First-principles data

Calculations on monoclinic In₄Se₃S₂(2 0 3̄) (space group No. 12) with r2SCAN+rVV10 yield a work function of 4.78 eV.

With r2SCAN with spin-orbit coupling, we obtain for tetragonal Al₂SiTe (space group No. 115) an E_inv (r2SCAN, negative for inverted bands) of 1.44 eV.

With r2SCAN meta-GGA, we obtain for a neutral N vacancy in BaHf4N6 (space group C2/m) a change in net magnetic moment per vacancy of 0.00 μB.

Calculations on hexagonal Hf₄AlC₃ (space group No. 194) with r2SCAN meta-GGA yield a heat of formation of -0.95 eV/atom.

Calculations on orthorhombic Sr₈O₇(O₂) (space group No. 71) (no spin) with r2SCAN meta-GGA yield a heat of formation of -2.77 eV/atom.

With r2SCAN meta-GGA, we obtain for orthorhombic Ti₃InO(0 1 1) (space group No. 63) a surface formation energy of 1.78 J/m^2.

With r2SCAN meta-GGA, we obtain for hexagonal Sc₃Mg₃Pt₂ (space group No. 189) a heat of formation of -0.72 eV/atom.

Calculations on tetragonal ZnBe₃O₄ (space group No. 121) (ion: H, by: interstitial, charge: 0, directions: 1) with r2SCAN (on a learned potential's structures, which DFT didn't relax again where its forces were small, with any size correction from that potential's own relaxations) yield a migration energy of interstitial H along the most favorable pathway (charge state q = 0) of 0.34 eV.

With r2SCAN meta-GGA, we obtain for tetragonal Mn₅B₃(1 0 5) (space group No. 140) a surface formation energy of 2.55 J/m^2.

Measurements on Cu2CdSiS4 (orthorhombic, Pmn21) find a band gap of 2.45 eV. With HSE06 hybrid DFT, we obtain for tetragonal Cu₂CdSiS₄ (space group No. 121) a calculated electronic band gap of 2.33 eV.

Calculations on triclinic MgS₂O₇ (space group No. 2) with evGW0 from r2SCAN yield a lowest direct quasiparticle bandgap at the evGW₀ level of 10.62 eV.

Calculations on the V_O× defect in triclinic Na₆ScNb₃Si₆O₂₄ (space group No. 1) with r2SCAN meta-GGA yield a change in net magnetic moment per vacancy of 0.00 μB.

With HSE06 hybrid DFT, we obtain for TlLaZrO4 (space group P4/nmm) a calculated electronic band gap of 3.02 eV.

With r2SCAN meta-GGA, we obtain for HfGe2O6 (space group C2/c) a heat of formation of -2.43 eV/atom.

With r2SCAN meta-GGA, we obtain for orthorhombic GaHf₆N₄ (space group No. 63) a cell volume per atom of 13.7 Å^3/atom.

With r2SCAN meta-GGA, we obtain for monoclinic Mg₂Cd₂Te₃Se (space group No. 5) a magnetic moment of 0.00 μB/atom.